Simulation summary

When the O_i defect in gamma-magnesium orthogermanate is calculated with r2SCAN with HSE06 band edges (remark: further charges may be stable), the ε(+/0) − E_v is 1.32 eV, the E_c − ε(+/0) is 3.90 eV, the ε(0/2-) − E_v is 4.25 eV and the E_c − ε(0/2-) is 0.98 eV.
When the (101) surface of MnCo4Ge6 [I-42m] (ending in half a plane of Ge over Ge and Co) is calculated with r²SCAN, the work function is 4.6 eV.
We ran HSE06 on the (P_Te + Al_Zn) complex in cubic zinc telluride and found that its binding energy of the complex for Al_Zn^{+} + P_Te^{-} ⇌ (Al_Zn–P_Te)^{0} (positive = bound) is 0.61 eV.
When the (112) surface of Ni3P [Cmcm] (ending in NiP over 2 Ni) is calculated with r²SCAN, the work function is 4.9 eV.
We ran r2SCAN+rVV10 on PdTeSe4 [C2/m] and found that its nearest-neighbour spacing d(Se–Se) is 2.43 Å, its minimum Pd–Se interatomic distance is 2.49 Å and its minimum Te–Se interatomic distance is 2.81 Å.
We ran r²SCAN on a (10-11) slab of Y8GeP3S4 [#166] (terminated by half a layer of Y over P2S2) and found that its work function is 2.9 eV.
When a (100) slab of manganese (Mn) [#213] (terminated by 2 Mn over Mn) is calculated with r²SCAN, the local magnetic moment of the topmost Mn atoms is 4.00 μ_B.
We ran r²SCAN on Cl on S's site next to Ta on W's site in 2H-WS2 [P63/mmc] and found that its binding energy of the complex for Cl_S^{+} + Ta_W^{-} ⇌ (Cl_S–Ta_W)^{0} (positive = bound) is 0.74 eV.
We ran r2SCAN+rVV10 with HSE06 band edges on the As_i defect in 2H-indium arsenide and found that its number of unpaired electrons per defect of charge +1 is 0.00 and its number of unpaired electrons per defect of charge 0 is 1.
We ran r2SCAN with HSE06 band edges on the K_Ba defect in Ba7Zr(BO3)6 [#148] (Wyck. 18f, x/a = 0.04, y/b = 0.47, z/c = 0.31) (remark: further charges may be stable) and found that its number of unpaired electrons per defect of charge 0 is 1 and its number of unpaired electrons per defect of charge -1 is 0.00.
When the (10-11) surface of Zr5C4N [R-3m] (ending in Zr over C, Zr, C, Zr, C, Zr and C) is calculated with r²SCAN, the work function is 3.4 eV.
We ran r²SCAN on a dilute Al solute in La3Ir3O11 (lanthanum iridium oxide) [#201] (remark: it replaces Ir) and found that its E_sol at the solubility limit is 1.06 eV and its misfit volume ΔV is -4.4 Å³ per solute atom.